First-principles data

r2SCAN meta-GGA run on GaNiSc₂ in #225 finished: reflectance (450 nm) = 49 %, reflectance (550 nm) = 41 %, reflectance (633 nm) = 37 %, reflectance (650 nm) = 36 %
r2SCAN meta-GGA run on Ga₄In₃Ba₂Ge in #115 finished: reflectance (450 nm) = 61 %, reflectance (550 nm) = 58 %, reflectance (633 nm) = 58 %, reflectance (650 nm) = 58 %
r2SCAN meta-GGA run on SrIrGeSi2 in I4mm finished: reflectance (450 nm) = 42 %, reflectance (550 nm) = 53 %, reflectance (633 nm) = 60 %, reflectance (650 nm) = 61 %
r2SCAN meta-GGA run on Cu₂Ni₃Ge₂ in #166 finished: reflectance (450 nm) = 44 %, reflectance (550 nm) = 52 %, reflectance (633 nm) = 50 %, reflectance (650 nm) = 50 %
r2SCAN meta-GGA run on CeRh2B2C in I4/mmm finished: reflectance (450 nm) = 48 %, reflectance (550 nm) = 54 %, reflectance (633 nm) = 56 %, reflectance (650 nm) = 57 %
r2SCAN meta-GGA run on CoNi2InC in P4/mmm finished: reflectance (450 nm) = 32 %, reflectance (550 nm) = 42 %, reflectance (633 nm) = 45 %, reflectance (650 nm) = 46 %
r2SCAN meta-GGA run on Bi₄Pd₁₅Y in #123 finished: reflectance (450 nm) = 60 %, reflectance (550 nm) = 63 %, reflectance (633 nm) = 65 %, reflectance (650 nm) = 65 %
r2SCAN meta-GGA run on GaPdGe in #216 finished: reflectance (450 nm) = 66 %, reflectance (550 nm) = 58 %, reflectance (633 nm) = 52 %, reflectance (650 nm) = 52 %
r2SCAN meta-GGA run on Ga₂AuY in #63 finished: reflectance (450 nm) = 56 %, reflectance (550 nm) = 56 %, reflectance (633 nm) = 55 %, reflectance (650 nm) = 55 %
r2SCAN meta-GGA run on Ba3MgGa4 in Pmmn finished: reflectance (450 nm) = 51 %, reflectance (550 nm) = 55 %, reflectance (633 nm) = 55 %, reflectance (650 nm) = 55 %
r2SCAN meta-GGA run on PdLaCaGe₂ in #12 finished: reflectance (450 nm) = 42 %, reflectance (550 nm) = 41 %, reflectance (633 nm) = 45 %, reflectance (650 nm) = 46 %
r2SCAN meta-GGA run on BiRu₆La₁₂ in #204 finished: reflectance (450 nm) = 55 %, reflectance (550 nm) = 54 %, reflectance (633 nm) = 57 %, reflectance (650 nm) = 58 %